Simulation summary

[r²SCAN+rVV10] FrVTe2 (space group C2/c): average Bader charge of Fr = 0.79 e, average Bader charge of V = 1.13 e, average Bader charge of Te = -0.96 e
[r²SCAN] Mg5Pt6Cu (space group Immm): average Bader charge of Mg = 1.62 e, average Bader charge of Pt = -1.39 e, average Bader charge of Cu = 0.24 e
[r²SCAN] LiCu2F6 (space group P42/mnm): average Bader charge of Li = 0.92 e, average Bader charge of Cu = 1.62 e, average Bader charge of F = -0.69 e
[r²SCAN] Li2BeSiO4 (space group C2221): average Bader charge of Li = 0.90 e, average Bader charge of Be = 1.77 e, average Bader charge of Si = 3.31 e, average Bader charge of O = -1.72 e